Compound; Space group; Functional; Remark; Result
tetragonal AgIn5; P4/mmm; PET-OMAD-S (machine-learned potential); -; "shear modulus (Hill average) 6.21 GPa; Young's modulus (Hill average) 17.83 GPa; elastic constant C11 57.71 GPa; elastic constant C12 36.80 GPa; elastic constant C13 42.34 GPa; elastic constant C33 54.13 GPa"
Na2PbCl6; P-3m1; HISS+SOC; without LO-TO splitting; highest zone-center phonon frequency 302 cm⁻¹